Simulation summary

We ran GAM on the (010) surface of Ga2Ti2O7 (P21/c) (14.7 Å film) (remark: doubtful: it includes the strain energy of another functional's geometry) and found that its specific surface energy is 0.79 J m⁻².
We ran DFT-PBEsol on the Zn_Au defect in lithium gold phosphide (LiAuP2) (C2/m) (1/12 substitution) (remark: doubtful) and found that its ΔE_sub is 0.50 eV.
When rhodium silver fluoride (RhAg2F8) (C2/m) is calculated with AM05, the mean density of states in a window of roughly ±0.4 eV centred on EF is 0.663 states/eV per atom, the electron spin polarization in an energy window around EF is -29.62 % and the maximum site-projected spin moment is 0.844 Bohr magnetons.
When MnFe4Pd2Ni (P4/mmm) is calculated with DFT-r2SCAN, the net magnetization is 2.08 μB/atom.
We ran DFT-r2SCAN on the neutral V_Nb defect (site 1 of 4) in tantalum niobium carbide (Ta2Nb4C3) (Cm) (27-atom cell, chemical potentials of the pure elements) and found that its formation energy is 4.95 eV.
We ran SOGGA on the neutral Ru_Zr defect (next to 6 Ni, 1 Ru, 5 V and 4 Zr) in Zr-V-Ru-Ni compound Zr4V4RuNi3 (Amm2) (36-atom supercell) and found that its mean density of states in a window of roughly ±0.4 eV centred on EF is 1.118 states/eV per atom.
We ran DFT-HSE06 on a (010)-oriented surface of scandium tungsten bismuth oxide (Sc2WBiO8) (Cmmm) (10.3-Å-thick slab) and found that its mean density of states in a window of roughly ±0.2 eV centred on EF is 0.097 states/eV per atom.
We ran DFT (LDA) on a (11-20)-oriented surface of ZrSrPI (R3m) (8.1-Å-thick slab) and found that its E_vac − E_CBM is 2.66 eV.
When the Ga_Cd defect in Hg3CdSTe3 (R3m) (1/4 substitution) is calculated with DFT-PBEsol, the theoretical energy gap between occupied and unoccupied states is 0.000 eV.
We ran optB88-vdW on Sb substituting for Si in ThSi2-type YSi2 (I41/amd) (1 in 36) (remark: doubtful: it includes the strain energy of another functional's geometry) and found that its ΔE_sub is 0.93 eV.
When a (10-10)-oriented surface of Nb-Ir-In compound NbIrIn (P-62m) (6.7-Å-thick slab) is calculated with DFT-PBEsol, the mean density of states in a window of roughly ±0.2 eV centred on EF is 0.886 states/eV per atom.
When the Sr-Ca-Au compound Sr2CaAu (Pnma) is calculated with DFT-r2SCAN, the unit-cell parameter a is 8.015 Å, the cell length b is 10.62 Å, the lattice parameter c is 7.231 Å, the volumetric mass density is 4.450 g cm⁻³, the mean NN distance is 3.109 Å and the minimum distance between any two atoms is 2.969 Å.
When the neutral K_i defect in Hg2K2AsSb (P3m1) (24-atom cell, chemical potentials of the pure elements) is calculated with DFT-HSE06 (remark: doubtful: it includes the strain energy of another functional's geometry), the formation energy is 0.57 eV.
When Ru3Co2Ni2 (Cm) is calculated with MACE-MPA-0 (machine-learned potential), the lowest zone-centre optic mode frequency (negative when imaginary) is 115.4 cm-1.
When a (110)-oriented surface of galena (PbS) (12.5-Å-thick slab) is calculated with DFT-PBEsol, the ionization energy is 4.56 eV. As measured, PbS (Fm-3m) has an ionisation energy of 5 eV (photoemission threshold).
We ran DFT-HSE06 on the neutral V_O defect in silver oxide (Ag3O) (P-31m) (24-atom supercell) and found that its mean density of states in a window of roughly ±0.4 eV centred on EF is 0.103 states/eV per atom.
When the Ca_Ba defect in barium gold tin antimonide (Ba2Au3SnSb4) (C222) (1/6 substitution) is calculated with DFT-r2SCAN, the mean density of states in a window of roughly ±0.4 eV centred on EF is 0.305 states/eV per atom.
When the neutral V_Ru defect in Ru-Rh-Pt compound RuRh2Pt6 (C2/m) (36-atom cell, chemical potentials of the pure elements) is calculated with DFT-PBEsol, the formation energy is 0.72 eV.
When a (010)-oriented surface of SnSi6C (Cm) (9.1-Å-thick slab) is calculated with DFT (LDA), the work function φ is 4.83 eV.
When Ga2InAsSb2 (Cm) is calculated with DFT-HSE06, the theoretical band gap is 0.35 eV.
When the Te_Se defect (site 3 of 4) in AuPSe4 (P-1) (1/24 substitution) is calculated with HSE06+D3(BJ), the theoretical maximum gap around the Fermi energy is 1.393 eV and the theoretical energy gap between occupied and unoccupied states is 1.393 eV.
When the neutral Te_Br defect in Sr2TeBr2 (R-3m) (35-atom cell, chemical potentials of the pure elements) is calculated with BLYP+D3 (remark: doubtful: it includes the strain energy of another functional's geometry), the formation energy is 3.30 eV.
We ran MS-PBEl on a (110)-oriented surface of tungsten molybdenum silicide (WMoSi2) (P4mm) (11.2-Å-thick slab) (remark: doubtful: it includes the strain energy of another functional's geometry) and found that its specific surface energy is 2.39 J m⁻².
We ran DFT-PBEsol on a neutral Al vacancy in Ca3AuAl3Ge2 (P31m) (27-atom cell, from the pure elements) and found that its formation energy is 1.38 eV.